Calculations on PdCu4Sn (F-43m, No. 216) with MACE-MPA-0 (machine-learned potential) yield a bulk modulus of 107 GPa.
With PET-OMat-S (machine-learned potential), we obtain for Cr3Co13 (Amm2, No. 38) a bulk modulus of 142 GPa.
With GGA-PBEsol, we obtain for Bi4As3Se (Pm, No. 6) a bulk modulus of 51 GPa.
Calculations on Fe8Rh3Pt2Ni3 (Amm2, No. 38) with SevenNet-0 (machine-learned potential) (remark: doubtful: it relaxed to a cell whose proportions differ from the given one's by over 8%) yield a bulk modulus of 150 GPa.
With GGA-PBEsol, we obtain for MnP-type PdSi (Pnma) a bulk modulus of 171 GPa.
Calculations on Sn4Si7C (P3m1, No. 156) with GGA-PBEsol yield a bulk modulus of 71 GPa.
Calculations on Cd2Fe3Ge (R-3m, No. 166) with PET-OMat-S (machine-learned potential) yield a bulk modulus of 96 GPa.
With r²SCAN, we obtain for CsNaPdSi2 (P-6m2) a bulk modulus of 22 GPa.
Calculations on IrNi2Cu2Al5 (P4mm, No. 99) with GGA-PBEsol yield a bulk modulus of 168 GPa.
With HSE, we obtain for Al8P5As3 (Amm2) a bulk modulus of 85 GPa.
With r²SCAN, we obtain for Nb8CuNi3 (C2/m, No. 12) a bulk modulus of 186 GPa.
Calculations on NbB12 (Fm-3m, No. 225) with GGA-PBEsol yield a bulk modulus of 245 GPa.